crystal, space group, case, theory, remark, result
α-cristobalite SiO2(101) with 4.9 single silanols per nm², -, "band of the bend of OH bonded to La (one mode per cell) at the reacting site before the step La-O-H* + HfCl4 → La-O-HfCl3* + HCl (earlier: LaCp3 binds at O-H and loses Cp as CpH, then H2O replaces the grafted group's Cp with OH, releasing CpH (twice)), 1.6 nm² cell", DFT (PBEsol), "not checked against measurements; other bonds also changed, which the equation doesn't show; less sure, as it couples to atoms that were held; rough, from few k-points", in-plane infrared intensity I_x + I_y per cell 140 km/mol
nickel monoaluminide (NiAl), "Pm-3m, cubic", O at a vacancy of Ni near Ni on Al's site, r2SCAN meta-GGA, -, relaxation volume V_rel calculated with a supercell of 216 lattice sites -2.2 Å3; shortest defect–Al distance 1.95 Å; Bader charge of the O defect atom -1.76 e
β-gallia, -, "Ti dopant on a Ga site next to a Li dopant on a Ga site (Ti_Ga–Li_Ga), lowest-energy configuration for each charge state", r2SCAN meta-GGA, the supercell may bias an open shell's anisotropy; not checked against measurements, "biaxial strain coefficient of the formation energy, (001) plane, tensile strain positive, charge state q = 0 -72 meV/%; slope of defect formation energy vs. axial tensile strain, uniaxial stress in the [100] direction, q = 0 -46 meV/%"
Ce-alloyed CaTiO3 perovskite with 1 Ce on the Ti sublattice per 8 formula units, -, "cell and ions fully relaxed at 0 GPa, P1", r2SCAN+rVV10, not checked against measurements, maximum atomic displacement of O relative to its ideal position 0.74 Å
"fluorinated anatase TiO2(001), with 4.7 terminal F per nm²", -, "recoil ejection of TiF from the surface, 15.42 eV recoil of TiF as a whole along the outward surface normal, 4 Ti-O bonds to the surface, Ti 1.45 Å below the highest atom, 1.28 nm² cell, 0 K, single trajectory, departing fragment = kicked atoms plus any ligands still attached, minus any atoms that broke away", r2SCAN molecular dynamics, -, restoring (binding) force on the ejecting fragment at 8.05 fs 4.56 eV/Å; restoring (binding) force on the ejecting fragment at 16.15 fs 6.00 eV/Å; restoring (binding) force on the ejecting fragment at 26 fs 6.85 eV/Å; restoring (binding) force on the ejecting fragment at 37.24 fs 5.61 eV/Å; restoring (binding) force on the ejecting fragment at 53.52 fs 4.14 eV/Å; restoring (binding) force on the ejecting fragment at 74.21 fs -2.01 eV/Å
aluminum interfacial diffusion at the coincidence-lattice interface of Mo(110) against Si3N4(0001) in its β phase, -, "15:2 coincidence cell, rotation angle 19.5°, Si3N4 strained by 3.6% and 1.5%", r2SCAN meta-GGA, this method missed its lab check; an idealized interface, segregation energy relative to the most stable site in bulk Mo (negative = favourable) -0.30 eV
C in place of O with additional H near the interface of amorphous SiO2 atop amorphous InGaZnO4 in model 2, -, 1.9 Å into the a-InGaZnO4 from interface 1, TASK, one site in one model; a metastable level in HSE06; the glass itself may hold the carrier; the passivant doesn't stay bonded at the defect; includes a wider rearrangement of the stack; an unsure charge correction; its depth differs with its charge; the same calculation in HSE06 missed its lab check, +7/+5 CTL referenced to the VBM of amorphous InGaZnO4 2.29 eV
cubic indium sesquioxide, -, "Sr dopant on an In site (Sr_In), Wyckoff site 8a, coordination number 6 with O ligands, mean distance 2.18 Å, each chemical potential equal to the energy per atom of the pure element", HSE06 hybrid DFT, not checked against measurements, defect formation energy E^f for a mid-gap Fermi level -0.20 eV; lowest-formation-energy charge state at midgap -1 e; formation energy at the VBM for charge state +1 -0.70 eV; formation energy at the VBM for charge state -1 1.11 eV
HfO2, Pca21, interstitial Al, HSE06 hybrid DFT, a lower state may be missing; the host's gap may be too narrow; this method missed its lab check, (-1/-3) transition level above the valence band 5.49 eV; (-1/-3) transition level below the conduction band 0.60 eV
"cyclo[C(CH2)CCHCHCH](ads) → cyclo[C(CH)CCHCHCH](ads) + H(ads) on Si-terminated ZrSi2(021), axes ordered c < a < b", -, -, RPBE//rev-vdW-DF2, "the barrier may be far too high, as the path may not begin at the reactant's lowest pose", forward activation barrier from the adsorbed reactant 0.97 eV
antipolar orthorhombic (Pbca) HfO2 with Nd on 6.25% of the cation sites and compensating vacancies on 1.56% of the O sites, -, "clamped to the polar phase's (111) plane at -2% biaxial strain, in its own lowest orientation, one quasi-random Hf30Nd2O63 cell", r2SCAN+rVV10, -, Nd effective coordination number 6.4; average length of bonds to Nd 2.319 Å; Hf effective coordination number 6.7; average length of bonds to Hf 2.118 Å; O effective coordination number 3.4; average length of bonds to O 2.122 Å
P21/c monoclinic phase of HfO2 with Al dopants on 3.12% of cation sites and P co-dopants on 3.12%, -, "relaxed lattice parameters and positions (zero stress), one Hf30AlPO64 SQS, no configurational averaging", HSE06 hybrid DFT, not checked against measurements, shortest pseudocubic lattice parameter 5.114 Å; median of the three pseudocubic lattice parameters 5.135 Å; long-axis lattice parameter of the pseudocubic cell 5.329 Å
the aqueous oxidation of the Si-Ge bond of SiH2(GeH3)-GeH3 (a cluster model of SiGe) by HO2⁻, -, "1 further explicit water, etchant at 1 mol/L, multistep oxidation", LC-ωPBE-D3(BJ)/SMD//B3LYP-D4, this method missed its lab check; with so few waters the barrier may be far off; ωB97M-V's barriers for Ge and SiGe are far above those from measured etch rates, Gibbs free energy barrier at 25 °C (largest rise from the reactants or any preceding minimum) 63.3 kJ/mol; log10 of the Eyring rate constant per bond (s⁻¹) at 25 °C and 1 M etchant 1.7
the gas-phase protolysis Al(C2H5)3 + PH3 → Al(C2H5)2(PH2) + C2H6, -, -, transition-state theory with Eckart tunneling on PBE0-D3(BJ)//ωB97X-D3(BJ), the same calculation in ωB97M-V missed its lab check on rates, log₁₀[k_∞(100 °C)/(cm³ molec⁻¹ s⁻¹)] -20.9; log₁₀[k_∞(200 °C)/(cm³ molec⁻¹ s⁻¹)] -19.4; log₁₀[k_∞(300 °C)/(cm³ molec⁻¹ s⁻¹)] -18.4; log₁₀[k_∞(400 °C)/(cm³ molec⁻¹ s⁻¹)] -17.6
"reaction of Mo(CH2CHCHCH2)3 gas with 5 NH3 gas to form solid molybdenum, 5 HCN(g) and 7 CH4(g)", -, -, RPBE//rev-vdW-DF2, "this method missed its lab check, putting depositions too far uphill", ΔE_elec of reaction 0.12 eV; reaction free energy at 200 °C with each gas at 1 bar -5.10 eV; reaction free energy at 300 °C with each gas at 1 bar -6.05 eV; reaction free energy at 400 °C with each gas at 1 bar -6.98 eV
AlP (space group F-43m) doped with 3.8×10²⁰ cm⁻³ Sn occupying 1.56% of the Al sublattice, -, "periodic dopants in the neutral charge state, lattice vectors of the r2SCAN-relaxed undoped host, spin-orbit effects omitted", TASK on r2SCAN geometries, the same calculation in HSE06 missed its lab check, optical mass for the same number of electrons added to the frozen bands of the undoped host 0.374 mₑ; unscreened intraband plasma energy ħω_p of the dopant-free host with the Fermi level rigidly shifted to the same electron density 1.18 eV
initially clean Al(111) surface with O at a coverage of 4.8 × 10¹⁴ cm⁻², -, "recoil ejection of Al from the surface, one trajectory following a 6.754 eV push of Al directly away from the surface along its normal, 8 Al-Al and 2 Al-O bonds holding it, 0.70 Å beneath the uppermost atom, 0.83 nm² cell at 0 K", r2SCAN molecular dynamics, -, attractive force drawing Al back to the surface after 7.85 fs 0.98 eV/Å; attractive force drawing Al back to the surface after 15.95 fs 0.82 eV/Å; attractive force drawing Al back to the surface after 22.92 fs 1.66 eV/Å; attractive force drawing Al back to the surface after 31.96 fs 2.12 eV/Å; attractive force drawing Al back to the surface after 42.26 fs 2.05 eV/Å; attractive force drawing Al back to the surface after 52.21 fs 1.75 eV/Å
gas-phase ion-pair formation e⁻ + MgCp(vinyl) → Mg(vinyl)⁺ + Cp⁻ + e⁻, -, -, CCSD(T)//ωB97X-D3(BJ), not checked against measurements, minimum energy thermochemically required for the reaction at 0 K 8.61 eV
"antipolar orthorhombic (Pbca) HfO2 doped with 12.5 cat.% La, charge-compensated by oxygen vacancies on 3.12% of the O sites", -, "on a (001) polar-phase template at -2% epitaxial strain, in its own energetically favored orientation, one Hf28La4O62 quasirandom configuration", r2SCAN+rVV10, not checked against measurements, shortest pseudocubic lattice parameter 4.992 Å; median of the three pseudocubic lattice parameters 5.163 Å; long-axis lattice parameter of the pseudocubic cell 5.297 Å
wurtzite zinc monoxide, "P6_3mc, hexagonal", "H interstitial defect next to a N dopant on an O site (H_i–N_O), total magnetic moment 1 μB for q = +3 and 0 μB for q = +2", r2SCAN meta-GGA, "one charge is never the lowest (negative U); the pair isn't bound at some charges; one charge would lose its carrier to a band; from an extrapolated curve; such barriers missed their lab check, and real ones can be far lower", "E_b,n (classical, CC diagram, q = +3 before capture) 0.11 eV; E_b (Marcus), electron capture, q = +3 0.19 eV; Marcus barrier for hole capture in charge state +2 0.55 eV"
gas-phase dissociative electron attachment e⁻ + CoCp(thf) → Co(thf)⁻ (as loosely held pieces) + Cp, -, thf: tetrahydrofuran, PBE0-D3(BJ)//ωB97X-D3(BJ), not checked against measurements, minimum energy thermochemically required for the reaction at 0 K 2.70 eV
reaction of In(OH)Cl2 with H2O to form In(OH)2Cl and HCl in the gas phase, -, -, collision-limit rate theory on ωB97M-V//ωB97X-D3(BJ), "this method missed its lab check on rates; no saddle was found, and the real rate may be far lower", "log10 k_∞ at 100 °C (upper limit, k_∞ in cm³ molecule⁻¹ s⁻¹) -21.0; log10 k_∞ at 200 °C (upper limit, k_∞ in cm³ molecule⁻¹ s⁻¹) -18.6; log10 k_∞ at 300 °C (upper limit, k_∞ in cm³ molecule⁻¹ s⁻¹) -17.0; log10 k_∞ at 400 °C (upper limit, k_∞ in cm³ molecule⁻¹ s⁻¹) -15.9"
Ge on Si's site near the interface of pseudomorphic Si0.75Ge0.25 on Si(001), -, "3.4 Å into the Si from interface 1, at a site bonded to 4 Si, Fermi level at the VBM of Si0.75Ge0.25, against Ge and Si", HISS, one site in one model; not checked against measurements, defect formation energy in charge state 0 0.01 eV
CH2OH* on dmpd-precovered Ru(0001) (1.3 dmpd/nm²), -, "1.59 nm² cell, dmpd: 2,4-dimethylpentadienyl", rev-vdW-DF2, this method missed its lab check on clean surfaces; the clean surface's cell may differ in width, adsorption energy relative to that on the clean surface (positive = destabilized) 0.11 eV